DFT results

HSE06 run on TaSnO3 (space group C2), point defect N_O, Wyckoff 4c, x = 0.14, y = 0.03, z = 0.33 finished: donor level (+/0) above Ev = 0.06 eV, donor ionization energy (+/0) = 0.00 eV